Simulation summary

With r2SCAN on HSE06 geometries, we obtain for a P_Si-B_Si pair in alpha-quartz SiO2 in P3221, trigonal (charge -1, spin 1/2, about C1 symmetry, nucleus: O with 1 P at 1.61 Å and 1 Si at 1.62 Å, 1.61 Å from the atom with the most spin, the lower in isotropic coupling's size of 2 such) (remark: this charge is never the stable one) a quadrupolar coupling constant χ of oxygen-17 of -7.63 MHz and a local spin population from Voronoi analysis of 0.019 electrons.